According to rev-vdW-DF2 with HSE06 band edges, the point defect Ti_{i} in w-indium(III) nitride (with the pure elements as reservoirs) (remark: an unsure finite-size correction; a lower state may be missing; not checked against measurements) has a formation energy with the Fermi level at midgap of -2.17 eV and a q minimizing the formation energy E_f(q) at EF = Eg/2 above the VBM of 4 e.
According to PBE0-D3(BJ)/SMD//B3LYP-D4 with 12 explicit outer waters, the aqueous equilibrium [MoO3(H2SiO4)]²⁻ + H4SiO4 + H2O ⇌ [MoO3(H3SiO4)2(H2O)]²⁻ (ligand, in any protonation state: silicate) (remark: not checked against measurements, and ωB97M-V/SMD's mean absolute error on binding constants is 1.8 log units) has a base-10 logarithm of the equilibrium constant at 25 °C of -3.5.
At the DFT-PBEsol level, indium (In) (space group I4/mmm) (body-centred tetragonal structure, in tension along [001], other stresses relaxed) (remark: in r2SCAN the structure is unstable, or nearly so, even before it's strained) shows a true stress σ at a tensile strain of 15% of 3.15 GPa, a true stress σ at a tensile strain of 17.5% of 3.64 GPa, a true stress σ at a tensile strain of 20% of 4.07 GPa, a true stress σ at a tensile strain of 22.5% of 4.45 GPa, a true stress σ at a tensile strain of 25% of 4.80 GPa and a true stress σ at a tensile strain of 27.5% of 5.09 GPa.
According to transition-state theory on ωB97M-V//r2SCAN+rVV10, the reaction O-H* + MoO2Cl2 → O-MoO2Cl* + HCl at a full inhibitor layer of butylphosphonic acid (bound by BuPO3H2 + OH* → PC4H10O3* + H2O; 5.4 per nm²), less one molecule per cell, on a-Al2O3 with a surface OH coverage of 7.2 per nm² (1.11 nm² cell, gas at 10 Pa) (remark: not checked against measurements; a higher saddle may lie on the way; one patch of a glass that a learned potential made; the reference layer relaxed to a lower form; the slab has a lower form; with estimated vibrations) has a base-10 logarithm of the unimolecular rate constant from the adsorbed state in s⁻¹ at 400 °C of 6.4.
According to ωB97M-V/SMD//B3LYP-D4, the first transition state in the aqueous oxidation of the Si-Si bond of Si(OSiH3)2(SiH3)-SiH3 (a cluster model of silicon under its native oxide) by H2O2 (3 further explicit waters, etchant at 1 mol/L, multistep oxidation; at this point: Si-O forms and H transfer) has a Wiberg bond index of the Si–Si bond to the leaving group of 0.91, an intrinsic atomic orbital partial charge on the central silicon atom of 1.04 e, an IAO partial charge of the leaving silicon atom of 0.33 e and a Wiberg bond index of the forming Si–O bond of 0.36.
At the rev-vdW-DF2 level, Ga2I6 (solid) (molecular crystal, space group P21/c, 2 formula units per primitive cell) (remark: this method missed its lab check on differences between like compounds; melting and decomposition are ignored; this functional's sublimation energies depend on the pseudopotentials) shows a base-10 logarithm of the vapor pressure in Pa at 25 °C of -2.8, a base-10 logarithm of the vapor pressure in Pa at 100 °C of 0.6, a base-10 logarithm of the vapor pressure in Pa at 150 °C of 2.2, a base-10 logarithm of the vapor pressure in Pa at 200 °C of 3.4 and a sublimation temperature at 1 Torr vapor pressure of 422 K.
At the r2SCAN+rVV10 with HSE06 band edges level, the point defect As_{i} in t-tellurium (remark: an unsure finite-size correction; a lower state may be missing; spin-orbit coupling matters here, and is left out; a charge may not be stable; this method missed its lab check) shows a trap level Et − Ev (3+/1+) of 0.15 eV, a trap depth Ec − Et (3+/1+) of 0.46 eV, a trap level Et − Ev (1+/0) of 0.39 eV, a trap depth Ec − Et (1+/0) of 0.22 eV, a trap level Et − Ev (0/1-) of 0.43 eV and a trap depth Ec − Et (0/1-) of 0.18 eV.
At the r2SCAN + T-matrix and Boltzmann transport level, the point defect O_{As} in zinc-blende gallium(III) arsenide (charge +1, no free-carrier scattering) (remark: this method missed its lab check on dopants that give free carriers; the defect's scattering is probably a little low) shows a lattice thermal conductivity at 300 K for a defect concentration of 1 × 10¹⁷ cm⁻³ of 42.5 W/mK, a κph (T = 300 K, n_def = 1 × 10¹⁸ cm⁻³) of 41.8 W/mK, a lattice thermal conductivity at 300 K for a defect concentration of 1 × 10¹⁹ cm⁻³ of 36.8 W/mK, a κ_latt(300 K) at a defect concentration of 1×10²⁰ cm⁻³ of 21.4 W/mK and a lattice part of the thermal conductivity at 300 K with 1 × 10²¹ defects per cm³ of 8.15 W/mK.
At the DFT-PBEsol level, the band of the C-C stretch of CH3 bonded to C (mixed with the wag of CH2 bonded to C and Si; one mode per cell) at the reacting site after the step N-H* + Si(nPr)Cl3 → N-Si(nPr)Cl2* + HCl on β-Si3N4(0001) surface terminated with 6.0 NH2 and 6.0 NH per nm² (1.5 nm² cell) (remark: such values missed their lab check in r2SCAN+rVV10; the product may have lower forms) shows a harmonic vibrational frequency of 1031 cm^-1.
According to ωB97X-D3(BJ), the homogeneous gas-phase silylation step Rh(CH2CHCH2)(CO)2 + SiH4 → Rh(SiH3)(CO)2 + CH3CHCH2 has a TS entropy at 298 K and 1 bar relative to separated reactants (singlet pathway, step 2 of 2) of -140.5 J/(mol K) and a zero-point correction to the barrier measured from the separated reactants for step 2 of 2 on the singlet pathway of 3.2 kJ/mol.
At the RPBE on rescaled r2SCAN geometries level, B trapped at a vacancy of Al in OsAl (space group Pm-3m) (B next to 8 Os and 6 Al, including the vacancy's formation, B taken from α-rhombohedral B, removed Al referred to the pure element) (remark: not checked against measurements) shows a dissolution energy neglecting zero-point vibrations of 1.97 eV.
At the PBEsol ΔSCF on r2SCAN+rVV10 geometries level, a C atom (in a molecule with no bond to the surface; bonded to 3 H and N; one of 2 alike) of intact adsorbed SiMe3(NMe2) on amorphous InGaZnO4 surface at a coverage of 6.9 OH per nm² (coverage 0.86 per nm²) (remark: not checked against measurements; one small patch, and a learned potential made the glass; the surface is metastable, as it has a lower form) shows a ΔBE(C 1s) vs. C bonded to 3 H and 1 N in Me3SiNMe2(g) of -0.69 eV.
At the ωB97M-V/SMD//B3LYP-D4 level, the intermediate in the aqueous cleavage of the Si-H bond of Si(SiH3)3-H (a cluster model of silicon) by HO2⁻ (keeping its O-O bond) (3 further explicit waters, etchant at 1 mol/L, associative path; at this point: adduct) shows a Wiberg bond index of the Si–H bond to the leaving group of 0.74, an intrinsic atomic orbital partial charge on the central silicon atom of 0.20 e, an IAO partial charge of the leaving hydrogen atom of -0.26 e and a Si-O Wiberg bond order (new bond) of 0.29.
According to B2GP-PLYP-D3(BJ)//ωB97X-D3(BJ), the gas-phase dissociative ionization e⁻ + CuCl(NMe3) → CuCl⁺ + NMe3 + 2 e⁻ (remark: not checked against measurements) has a 0 K thermochemical threshold energy of 12.15 eV.
According to PBE0-D3(BJ)//ωB97X-D3(BJ), an intermediate of the gas-phase silylation Rh(CH2CHCHCH2)Cp + SiH4 → Rh(CH2CHCHCH2)(SiH3) + CpH (singlet, whose only reacting bonds are the old Rh-C and the new Rh-Si, off the path) (remark: not checked against measurements) has an enthalpy minus the summed enthalpies of the isolated reactants, all at 298 K of -29.8 kJ/mol.
According to ωB97M-V/SMD//B3LYP-D4, TS2 for Si–N cleavage in Si(NH2)3-NHCH3 (SiCN cluster model) by F⁻ in water (3 further explicit waters, etchant at 1 mol/L, associative path; at this point: H transfer) has a Wiberg bond index of the Si–N bond to the leaving group of 0.52, an intrinsic atomic orbital partial charge on the central silicon atom of 1.74 e and an IAO partial charge of the leaving nitrogen atom of -0.75 e.
According to LC-ωPBE-D3(BJ)/SMD//B3LYP-D4, the hydrolysis of the Si-Si bond in Si(SiH3)F2-SiH3 (a cluster model of silicon) in aqueous solution (3 further explicit waters, in pure water, associative path) (remark: this method missed its lab check) has an activation free energy at 25 °C (largest rise from the reactants or any earlier minimum) of 90.7 kJ/mol and a log10 of the reaction rate per bond in 1/s from the Eyring equation for pure water at 25 °C of -3.1.
At the r2SCAN+rVV10 level, rutile TiO2 with 4 interstitial H and 1 Ti vacancy in 8 formula units (lowest arrangement found, stress-free, space group P1, the ideal rutile cell's axes a ≤ b) (remark: not checked against measurements) shows a lattice parameter a of 4.618 Å, a unit-cell dimension b of 4.656 Å, a unit-cell edge length c of 2.949 Å, a unit-cell volume per formula unit (V/Z) of 31.70 Å³ and a largest departure of a unit-cell angle from 90° of 1.1 °.
At the r2SCAN+rVV10 level, Gd-doped layered hexagonal AlN (8.33% of cation sites, layers held flat) (clamped to the wurtzite phase's (0001) plane at -2% biaxial strain, one quasi-random Al44Gd4N48 cell) shows an average effective coordination number of Al of 3.2, an average first-shell bond length of Al of 1.784 Å, an average effective coordination number of Gd of 4.0, an average first-shell bond length of Gd of 2.142 Å, an average effective coordination number of N of 3.1 and an average first-shell bond length of N of 1.787 Å.
According to hybrid DFT (HSE06), an O vacancy near the interface of amorphous Al2O3 on amorphous InGaZn4O7 (0.2 Å into the amorphous InGaZn4O7 from interface 2, total charge 0, reaction: the O vacancy + H2 → 2 H on its cations) (remark: one path at one site in one model; an end point may not be fully relaxed; the path dips below its end; not checked against measurements) has a reverse reaction barrier of 0.71 eV and a reaction energy ΔEr (EFS − EIS) of 0.04 eV.
According to r2SCAN+rVV10, Pca2₁ ZrO2 with 3.12% Sr on cation sites, compensated by vacancies on 1.56% of O sites ((001) film at +2% biaxial strain, one quasi-random Zr31SrO63 cell) (remark: not checked against measurements) has a lattice parameter a of 5.387 Å, a cell length b of 5.167 Å and a cell parameter c of 5.047 Å.
According to rev-vdW-DF2, the reaction dmap* → CH3N(CH2)CH2CH(CH3)O* + H* on Ni-terminated δ-Ni2Si(100) (axes b < a < c) (dmap: 1-dimethylamino-2-propoxide) has a C–H distance in the transition state, breaking bond of 1.73 Å, an absolute value of the transition-state imaginary frequency, frozen slab of 840 cm^-1, a q_ads(TS), net Bader charge of -0.94 e and a ZPE(TS) − ZPE(reactant state) of -0.17 eV.
According to scalar-relativistic LDA, the isolated neutral He–Nb diatomic system (lowest electronic state found, head-on collision, by centre-of-mass energy) (remark: not checked against measurements) has a r_min at 1 eV of 1.522 Å, a r_min at 3 eV of 1.359 Å, a r_min at 10 eV of 1.135 Å, a r_min at 30 eV of 0.895 Å, a r_min at 100 eV of 0.637 Å and a r_min at 300 eV of 0.4414 Å.
According to DD-RSH-CAM, the point defect Sb_{Si} in α-quartz silicon dioxide (space group P3221) (remark: a charge may not be stable; this method missed its lab check on levels) has a full width at half maximum of the emission band at 300 K for hole capture at charge 0 of 1.02 eV.